Calculated properties

[r2SCAN meta-GGA] Cr5WOs2S8 in P1, #1: density of electronic states g(E) within roughly 0.4 eV on either side of the Fermi level = 0.457 states/eV per atom, shear modulus (VRH average) = 85.43 GPa, VRH-averaged elastic modulus E = 214.7 GPa, energy of mixing ΔE_mix (reference states: W3OsS4 and Cr3OsS4, both in space group P-1) = 4.332 meV/atom, Poisson's ratio (Voigt–Reuss–Hill average) = 0.257, longitudinal acoustic velocity (polycrystalline average) = 5.757 km s⁻¹
[r2SCAN+D3(BJ)] PdNb2S6 in C2/m, #12, Bi_S (site 2 of 3), site fraction 1/18: density of electronic states g(E) within roughly 0.4 eV on either side of the Fermi level = 0.253 states/eV per atom
[rev-vdW-DF2] Sn2BiSb3Te8 in R3m, #160 (remark: doubtful: it includes the strain energy of another functional's geometry): E_f = -0.19 eV atom⁻¹
[G0W0+BSE] Y2TaNbO8 in C2, #5: binding energy Eb of the lowest-energy direct exciton = 1.132 eV, energy of the lowest optically active exciton = 5.671 eV, RI at 589 nm (incl. excitons) = 2.135
[DFT-LDA] Nb2AuC in P6_3/mmc, #194: density of electronic states g(E) within roughly 0.4 eV on either side of the Fermi level = 0.562 states/eV per atom
[r2SCAN+SOC] La2Pd6P(0001) surface in R-3m, #166, thickness t = 22.6 Å: computed band-gap energy = 0.00 eV
[r2SCAN+SOC] B-V2O5 in C2/c, Pb substituting for V, 1 in 8: computed max. energy gap near EF = 1.977 eV, computed energy of the lowest unoccupied state relative to the highest occupied state = 0.000 eV; vs expt.: undoped V2O5 (Pmmn): band gap 2.23 eV
[N12] CaPd2InGa, (100) film, about 9 Å thick (on the ordered crystal's own axes): E_vac − EF = 3.50 eV